formula; space group; system; method; calculated band-gap energy [eV]
AuCs4HCl2; P2/m; -; mTASK; 4.97
CrRbTe2; R3m; -; HSE06 hybrid DFT; 0.76
TiSi4C5; P3m1; -; N12-SX; 1.65
ZnHg2Se3; Cm; -; r2SCAN meta-GGA; 0.00
Fr2NbOF5; I4mm; -4.5% uniaxial strain along [100]; MS1; 4.90
KBiTeSe; R3m; -; DD-r2SCANH; 1.97
InNaCs2H6; Fm-3m; P = 1.5 GPa; GW (G0W0@HSE06); 3.51
Sn2Ni3Cu2; R-3m; cell parameters taken from Au2Ni3Sn2; HISS+SOC; 0.00